Simulation summary

- Mo4Nb4W3, slab cut parallel to the (110) plane, slab thickness of about 9 Å, indexed in the ordered cell, W atoms nearest the surface replaced with Cr: HSEsol electron work function 4.22 eV